Task: estimate the r²SCAN+U result for orthorhombic LaMnAlO4 (Pnma, orthorhombic).
Answer: mass density 4.81 g/cm³ and energy relative to the most stable decomposition products 82 meV atom⁻¹

Q: What does r²SCAN+rVV10 give for monoclinic Mg2(SO4)S (P2_1/c, monoclinic)?
A: The mass density is 2.62 g/cm³, the energy relative to the most stable decomposition products is 103 meV atom⁻¹ and the cohesion energy is 4.64 eV atom⁻¹.

Task: estimate the r²SCAN result for trigonal Au2InSn2Si3 (P-3m1, trigonal).
Answer: mass density 7.64 g/cm³, energy relative to the most stable decomposition products 57 meV atom⁻¹, cohesion energy 3.78 eV atom⁻¹ and electronic density of states at the Fermi level N(EF) 0.28 per eV per atom

Task: estimate the r²SCAN+rVV10 result for cubic AgBi3 (Im-3m, cubic).
Answer: mass density 10.24 g/cm³, energy relative to the most stable decomposition products 233 meV atom⁻¹, cohesion energy 2.47 eV atom⁻¹ and electronic density of states at the Fermi level N(EF) 0.49 per eV per atom

Q: What does r²SCAN+rVV10 give for monoclinic BiNiO2F (Cc, monoclinic)?
A: The mass density is 8.46 g/cm³, the energy relative to the most stable decomposition products is 91 meV atom⁻¹ and the cohesion energy is 4.41 eV atom⁻¹.

Q: What does r²SCAN+rVV10 give for orthorhombic PtGeSe (Pmn2_1, orthorhombic)?
A: The mass density is 10.13 g/cm³, the cohesion energy is 4.89 eV atom⁻¹ and the electronic density of states at the Fermi level N(EF) is 0.033 per eV per atom.
Experiment gives PtGeSe (Pca21) a density of 10.57 g/cm³ (X-ray density).

Task: estimate the r²SCAN+rVV10 result for IrO2 (P42/mnm).
Answer: mass density 11.78 g/cm³, cohesion energy 5.42 eV atom⁻¹ and electronic density of states at the Fermi level N(EF) 0.462 per eV per atom
Experiment gives IrO2 (P42/mnm) a density of 11.7 g/cm³ and a cohesive energy of 4.6736 eV per atom (tetragonal, 0 K).

Q: What does r²SCAN give for tetragonal Cs3PrN2 (P-42_1m, tetragonal)?
A: The mass density is 2.62 g/cm³, the energy relative to the most stable decomposition products is 100 meV atom⁻¹ and the electronic density of states at the Fermi level N(EF) is 0.54 per eV per atom.

Task: estimate the r²SCAN+U result for tetragonal Sr8Ti5Re3O24 (P4/m, tetragonal).
Answer: mass density 6.42 g/cm³ and energy relative to the most stable decomposition products 15 meV atom⁻¹

Task: estimate the r²SCAN result for cubic technetium mononitride (Pm-3m, cubic).
Answer: mass density 8.59 g/cm³, energy relative to the most stable decomposition products 57 meV atom⁻¹, cohesion energy 5.63 eV atom⁻¹ and electronic density of states at the Fermi level N(EF) 0.69 per eV per atom

Task: estimate the PBEsol result for rhombohedral Li3Sc3MgCu4Ga4 (R3m, rhombohedral).
Answer: mass density 5.25 g/cm³, energy relative to the most stable decomposition products 43 meV atom⁻¹ and electronic density of states at the Fermi level N(EF) 0.33 per eV per atom

Q: What does r²SCAN+rVV10 give for CaAuAs (P63/mmc)?
A: The mass density is 7.86 g/cm³, the cohesion energy is 4.01 eV atom⁻¹ and the electronic density of states at the Fermi level N(EF) is 0.028 per eV per atom.